Simulation summary

DFT (PBE) gives the (110) face of B2 cobalt aluminide (t_film = 10.0 Å) a WF of 4.87 eV. DFT (PBE) gives the (11-20) surface of NbMoN2 [P-6m2] (4.3 Å film) a WF of 3.53 eV. DFT-LDA predicts that the (0001) face of D019 Fe₃Ge [P6₃/mmc] (t_film = 4.2 Å) has a WF of 5.09 eV. r2SCAN meta-GGA gives the (110) face of NaCl-type cadmium selenide (t_film = 6.0 Å) a WF of 5.02 eV.